1. La₃Ga₄Cl (space group I4/mcm), Se substitutional on Cl, 1-in-4 replacement: SevenNet-0 (machine-learned potential) substitution energy 0.1 eV
2. AgCu₂ (space group Fd3̄m): WC density of states within about 0.4 eV of the Fermi level 0.316 states/eV per atom
3. InGaP₂ (space group R3̄m), Cd substitutional on In, 1-in-8 replacement: PET-OMat-S (machine-learned potential) substitution energy 0.5 eV
4. GdY₃Cu₂O₈ (space group Amm2): r²SCAN calculated band gap 0.3 eV
5. Ca₃Zn₂Si₄(010) surface (space group C2/m), slab thickness = 4.1 Å: PBEsol surface energy 1.1 J/m²
6. Y2GaSi2, (100) film, about 8 Å thick (on the ordered crystal's own axes), with Lu for the outermost Y: PBEsol density of states within about 0.2 eV of the Fermi level 0.555 states/eV per atom
7. TaZn₂Ga₄ (space group I4/mmm), Sn substitutional on Ga, 1-in-16 replacement: PBEsol density of states within about 0.4 eV of the Fermi level 0.380 states/eV per atom
8. Ta₇VC₈ (space group P1̄), neutral C vacancy (site 3 of 4), relative to the pure elements, supercell of 32 atoms: PBEsol formation energy 0.5 eV
9. WMn₂ (space group Fd3̄m), Fe substitutional on Mn, 1-in-16 replacement: r²SCAN lattice constant a 6.625 Å, mean distance from the doped site to its 6 nearest neighbours 2.355 Å, change in volume per atom -0.203 %
10. Hf₅NbIn₂ (space group C2/m), Zn substitutional on In, 1-in-8 replacement: SevenNet-0 (machine-learned potential) substitution energy 0.1 eV
11. GdLa₂O₃, (101̄0)-oriented film, ≈9-Å-thick layer with the outermost La substituted by Y, indices in the ordered crystal's lattice basis: HSE06 calculated band gap 0.0 eV
12. orthorhombic perovskite YScO₃, Hf substitutional on Sc, 1-in-8 replacement: r²SCAN calculated widest gap near the Fermi level 5.074 eV, calculated gap between filled and empty levels 0.000 eV [experimental value: YScO3 (amorphous): band gap 6.0 eV (film)]
13. Sb₂ScAlO₆ (space group R3m): PBEsol mean electron effective mass 0.50 electron masses
14. MoNiB2 (space group Pnma), (001) surface, 4.5 Å film: r²SCAN surface energy 2.3 J/m²
15. In₄Se₃S (space group Pm), nanosheet, 2 layers thick: r2SCAN+D3(BJ) (remark: doubtful) electron affinity 4.4 eV
16. NaBi₃O₄Br₂(110) surface (space group Amm2), slab thickness = 3.9 Å: r2SCAN+D4 electron affinity 2.9 eV
17. CaMo2Ge2C (space group P4/mmm): PBEsol density of states within about 0.4 eV of the Fermi level 0.487 states/eV per atom
18. Sc₆InGaN₈ (space group C2): PET-MAD-S 1.6 (machine-learned potential) transverse speed of sound in a polycrystal 5.037 km/s, elastic Debye temperature 740.5 K
19. Lu₂O₃(101̄1) surface (space group R3̄c), slab thickness = 9.2 Å: MACE-MPA-0 (machine-learned potential) surface energy 1.7 J/m²
20. Hf6Zn7 (space group R-3m), (10-11) surface, 8.8 Å film: r²SCAN mean distance to the nearest neighbour 2.700 Å, distance between the film's outermost nuclei 8.120 Å, shortest distance between two atoms 2.541 Å
21. SrLa₂Bi₉ (space group P4/mmm), neutral Bi vacancy (site 3 of 4), relative to the pure elements, supercell of 24 atoms: MACE-MPA-0 (machine-learned potential) formation energy 0.5 eV
22. MgBe₂Te₃ (space group Cc): HSE06 shortest distance between two atoms 2.432 Å
23. TiCoSi₄(112̄0) surface (space group R3̄m), slab thickness = 7.2 Å: SCAN+rVV10 (remark: doubtful: it includes the strain energy of another functional's geometry) surface energy 2.1 J/m²
24. Hf₃Zr₂S₅Se₅ (space group Cm), nanosheet, 1L nanosheet: HSE06+D3(BJ) (remark: doubtful: it includes the strain energy of another functional's geometry) formation energy -1.5 eV per atom